First-principles data

Q: What does WC give for C2TiV in R-3m, #166?
A: The density of states within about 0.2 eV of the Fermi energy is 0.416 states/eV per atom and the average band velocity magnitude at EF is 4.106 10⁵ m/s.

Task: estimate the r²SCAN result for vanadium tetraphosphide (VP4) in C2/c, #15.
Answer: density of states within about 0.2 eV of the Fermi energy 0.452 states/eV per atom

Task: estimate the r²SCAN result for OSn6 in P-31m, #162.
Answer: minimum optical phonon frequency ω_min at the Γ point (imaginary modes negative) -163.5 1/cm

Q: What does rVV10 give for IrPdZr6 in I4/mmm, #139?
A: The formation enthalpy is -0.43 eV/atom.

Q: What does PBEsol give for AuSr2 in I4/mmm, #139 (remark: doubtful)?
A: The density of states within about 0.2 eV of the Fermi energy is 0.820 states/eV per atom.

Task: estimate the PBEsol result for Al2CuRh in Fm-3m, #225.
Answer: density of states within about 0.2 eV of the Fermi energy 0.351 states/eV per atom, average band velocity magnitude at EF 8.470 10⁵ m/s, VRH shear modulus G 54.77 GPa, Hill Young's modulus EH 148.4 GPa, elastic stiffness c11 196.9 GPa and elastic stiffness c12 156.9 GPa

Q: What does MACE-MPA-0 (machine-learned potential) give for Al6CaZn in P4/mmm, #123?
A: The average volume per atom is 19.7 Å3/atom.

Q: What does SevenNet-l3i5 (machine-learned potential) give for ZnNi2Ga in P4/mmm (remark: doubtful: it relaxed to a cell whose proportions differ from the given one's by over 8%)?
A: The bulk modulus B0 is 147 GPa.